Computed values

An O atom (bonded to 1 In, 2 Ga and 1 Zn at 1.95 to 2.23 Å) in non-crystalline InGaZnO$_{4}$ formed by cooling at 270 kelvin per picosecond (defect-free, quenched sample 4) was studied in r²SCAN (remark: such values missed their lab check; a learned potential made the glass), where its quadrupole coupling C_Q of ¹⁷O equals -1.45 MHz and its field-gradient asymmetry η equals 0.80. the reaction Al(Me-amd)(CH3)* → Al(Me-amd)* + CH3* on Al-terminated θ-CuAl2(001) precovered with 8.2 N per nm² (1.46 nm² cell, Me-amd: N,N'-dimethylacetamidinate) was studied in RPBE//rev-vdW-DF2 (remark: this method puts whole depositions too far uphill; the surface itself rearranges; the search may have missed a lower arrangement of the layer; may include a further rebuilding of the surface), where its reaction energy (each species adsorbed separately) equals -0.10 eV. Within scalar-relativistic LDA, an isolated pair of neutral Ar atoms (lowest electronic state found, head-on collision, by centre-of-mass energy) (remark: the same calculation in r2SCAN missed its lab check on noble gases' repulsion below 80 eV) is found to have a distance of closest approach (at 1 eV) of 2.352 Å, a distance of closest approach (at 3 eV) of 2.068 Å, a distance of closest approach (at 10 eV) of 1.713 Å, a distance of closest approach (at 30 eV) of 1.343 Å, a distance of closest approach (at 100 eV) of 0.979 Å and a distance of closest approach (at 300 eV) of 0.714 Å. Within RPA@PBEsol//r²SCAN+rVV10, AlMe3 adsorbed on amorphous HfO2 with 6.7 OH per nm² (coverage 0.84 per nm², intact) (remark: not checked against measurements; one small patch, and a learned potential made the glass; counts from the monomer, though the vapour can be largely dimers; a bond of the surface opens) is found to have an adsorption energy (negative if bound) of -1.46 eV. Within HSE06 on r²SCAN geometries, an O atom (neighbours Ga at 1.79 Å (which has 4 O), Ga at 1.98 Å (5 O), Ga at 1.98 Å (5 O); 2.69 Å from the defect) at interstitial H (charge -1; as H on metal; nearest metals Ga at 1.7 Å, Ga at 1.8 Å, Ga at 3.2 Å, Ga at 3.3 Å and Ga at 3.6 Å) in amorphous Ga-Zn oxide (Ga:Zn = 2:1) (remark: such values missed their lab check; a learned potential made the glass; usually not the lowest form at this charge; includes a lasting rearrangement of the glass) is found to have a quadrupole coupling C_Q of ¹⁷O of 5.23 MHz and a field-gradient asymmetry η of 0.74. The etch step (*Si)3SiH + CF2(g) → (*Si)2SiH-CF2-*Si (CF2 inserting into the Si-Si back bond) on Si(111) terminated with one H per outermost Si atom (1.15 nm² cell) was studied in r²SCAN+rVV10, where its zero-point correction to the activation barrier (from the adsorbed state) equals 0.05 eV, its zero-point correction to the transition-state energy (relative to the separated reactants) equals 0.07 eV, its zero-point correction to the adsorption energy before reaction equals 0.01 eV and its zero-point correction to the reaction energy (from the separated reactants to the product) equals 0.11 eV. the gas-phase ion-pair formation e⁻ + Ir(C5Me5)(C2H4)2 → Ir(C5Me5)(C2H4)⁻ + C2H4⁺ + e⁻ was studied in B2GP-PLYP-D3(BJ)//ωB97X-D3(BJ) (remark: not checked against measurements), where its thermochemical threshold energy at 0 K equals 11.90 eV. Sr substituting for Hf paired with an O vacancy at the 180° domain wall on (010) in polar orthorhombic (Pca2₁) Hf$_{0.5}$Zr$_{0.5}$O$_{2}$ (with the tetragonal pattern reversed and the polar layers in register, which is locally Pbca, cations ordered in planes that alternate along c, charge 0, defect at (0, 0, 0) and (0.25, -0.25, -0.25) of the non-polar parent's cell, 3-fold O site, one defect per 53 Å² of wall, wall moving with oxygen crossing the cation plane) was studied in HSE06 on r²SCAN+rVV10 geometries (remark: not checked against measurements), where its barrier for the same area of wall without the defect equals 0.849 eV. Within RPBE, the C-decorated 52.2° Σ75 (3 $\bar{4}$ 0)/(2 $\bar{1}$1 10) asymmetric GB of CsCl-structured RuAl (lowest arrangement found, 4.5 solute atoms per nm²) (remark: not checked against measurements; the solute changed the boundary's structure; a lower structure may exist) is found to have a segregation energy from its most stable site in bulk RuAl (negative if bound) (mean per solute atom) of -1.16 eV. interstitial H in amorphous Ga-Zn oxide (Ga:Zn = 5:1) (mean over samples) was studied in DD-PBE0 (remark: a learned potential made the glass; the activation energy is too high, to judge by measurements), where its long-range migration barrier from the deepest site (charge +1) equals 1.44 eV. Within r²SCAN+rVV10, the etch step (*Ge)SiCl3 + *Ge-Cl → *Ge-*Ge + SiCl4(g), where the two that stay were already bonded before the step (SiCl4 leaving, with a neighbour's Cl; once the site has reacted with 2 HCl) on Cl-covered Si$_{0.5}$Ge$_{0.5}$(100) surface (2×1, 1 Cl on each dimer atom) (at the Si that starts bonded to Cl at 2.03, Cl at 2.03, Cl at 2.04 and Ge at 2.43 Å, whose 2.43 Å bond breaks, 1.22 nm² cell) (remark: includes the strain of a crowded layer; one random arrangement of the alloy; so low a frequency is only rough) is found to have a lower bound on the transition state's imaginary frequency of 115 cm-1. Within r²SCAN + T-matrix and Boltzmann transport, Bi on Al's site in alpha-Al2O3 (space group R-3c) (neutral, 1e20 defects/cm³, 300 K, relaxation-time approximation) (remark: this method missed its lab check; may not be converged in the phonon mesh) is found to have a phonon frequency (below which 50% of the heat is carried) of 5.5 THz and a phonon mean free path (below which 50% of the heat is carried) of 27 nm. An O atom (bonded to 3 In and 1 Zn at 1.96 to 2.20 Å) in amorphous oxide with a metal composition of In:Ga:Zn = 5:1:3 (defect-free, quenched sample 1) was studied in r²SCAN (remark: such values missed their lab check; a learned potential made the glass), where its quadrupole coupling C_Q of ¹⁷O equals 1.28 MHz and its field-gradient asymmetry η equals 0.60. A suspended (10$\bar{1}$0)-oriented film, 0.23 nm in thickness, of Ru (space group P6$_{3}$/mmc) (2 atomic layers, both faces Ru-terminated and cut 0.78 Å above the next layer, 300 K, current along [1-210]) was studied in PBEsol on rescaled r²SCAN geometries (remark: not checked against measurements; the relaxation wasn't fully converged), where its ballistic conductance per width equals 6.97 G₀/nm, its ballistic conductance per cross-sectional area equals 2.32 ×10¹⁵ S/m², its ratio to the bulk's ballistic conductance per area equals 1.58, its ratio to the bulk's conductivity (at the same constant relaxation time) equals 1.33 and its share of the ballistic conductance in the majority spin channel equals 41 %. Within harmonic transition-state theory on optB88-vdW//rev-vdW-DF2, the reaction of adsorbed CH with adsorbed O to form adsorbed OH and adsorbed C on Rh(211) (remark: the same calculation in rev-vdW-DF2 missed its lab check on barriers) is found to have a log10 of the forward rate constant in s⁻¹ (200 °C, per site at unit coverages) of 2.7, a log10 of the forward rate constant in s⁻¹ (300 °C, per site at unit coverages) of 4.5, a log10 of the forward rate constant in s⁻¹ (400 °C, per site at unit coverages) of 5.7 and a log10 of the backward rate constant in s⁻¹ (300 °C, per site at unit coverages) of 2.5. Within DD-r²SCAN, Sn on Al's site in wurtzite AlN (space group P63mc) (net spin 1 μB at charge 0 and 0 μB at charge -1) (remark: one charge is never the lowest (negative U)) is found to have a transition level above valence band (0/-1) of 4.93 eV and a transition level below conduction band (0/-1) of 1.72 eV. Sc,Nb:ZrO$_{2}$, orthorhombic Pbcn, 12.5% Sc + 12.5% Nb on cation sites (stress-free, one quasi-random Zr24Sc4Nb4O64 cell) was studied in PBEsol (remark: not checked against measurements), where its shortest edge of the pseudocubic cell equals 4.936 Å, its middle edge of the pseudocubic cell equals 5.178 Å and its longest edge of the pseudocubic cell equals 5.677 Å. Within harmonic transition-state theory on RPBE//rev-vdW-DF2, Al–H bond cleavage in AlH(N(CH$_{3}$)$_{3}$)* to form Al(N(CH$_{3}$)$_{3}$)* and H* on Ni(111) is found to have a log10 of the backward rate constant in s⁻¹ (300 °C, per site at unit coverages) of 10.8. rutile TiO2 with 1 Al for Ti and 1 F for O in 8 formula units (lowest arrangement found, (101) film clamped to the lattice of MoO2, space group P1) was studied in r²SCAN+rVV10 (remark: not checked against measurements; for one orientation of the dopants), where its effective coordination number of Ti equals 5.3, its largest displacement of Ti from its ideal site equals 0.31 Å, its largest displacement of O from its ideal site equals 0.11 Å and its largest displacement of F from its ideal site equals 0.15 Å. Cl adlayer on the mixed Co/Si-terminated CoSi(100) surface (1.17 nm² cell) was studied in rev-vdW-DF2 (remark: not checked against measurements), where its mean formation energy per adsorbate (0.9 per nm², against Cl2(g)) equals -2.03 eV, its mean formation energy per adsorbate (3.4 per nm², against Cl2(g)) equals -2.03 eV, its mean formation energy per adsorbate (5.1 per nm², against Cl2(g)) equals -2.01 eV, its mean formation energy per adsorbate (6.0 per nm², against Cl2(g)) equals -1.90 eV and its mean formation energy per adsorbate (6.8 per nm², against Cl2(g)) equals -1.82 eV. Within rev-vdW-DF2, the reaction cyclo[C(CH3)(O)CHCHCHCH]* → (MeCp)* + O* on Ir(211) (remark: this method missed its lab check) is found to have an activation barrier from the adsorbed reactant of 1.09 eV. Within ωB97M-V/SMD//B3LYP-D4 with 12 explicit outer waters, [Ga(H$_{2}$O)$_{6}$]³⁺ + C$_{3}$H$_{4}$N$_{2}$ ⇌ [Ga(C$_{3}$H$_{4}$N$_{2}$)(H$_{2}$O)$_{5}$]³⁺ + H$_{2}$O in water (ligand, in any protonation state: imidazole) (remark: this method missed its lab check; the method's mean absolute error on like measurements is 1.8 log units) is found to have a log10 of the binding constant at 25 °C of 4.7 and a standard Gibbs energy of reaction at 25 °C of -26.5 kJ/mol. Within optB88-vdW//r²SCAN+rVV10, the reaction O-H* + RuCp2 → O-Ru(C5H5)* + CpH (RuCp2 = bis(cyclopentadienyl)ruthenium) on amorphous WO$_{3}$ with an OH density of 4.1 nm⁻², as a model of native W oxide (1.46 nm² cell) (remark: not checked against measurements; one patch of a glass that a learned potential made) is found to have a reaction energy (from the separated reactants to the adsorbed products) of -0.32 eV. Within HSE06 on r²SCAN+rVV10 geometries, Hf$_{0.5}$Zr$_{0.5}$O$_{2}$ in the antipolar orthorhombic phase, space group Pbca (No. 61) (clamped to the polar phase's (001) plane at 0% biaxial strain, in its own lowest orientation, one quasi-random Hf16Zr16O64 cell) (remark: not checked against measurements) is found to have a highest filled level relative to the polar Pca21 film's (aligned at the anions) of -0.13 eV and a lowest empty level relative to the polar Pca21 film's (aligned at the anions) of -0.16 eV.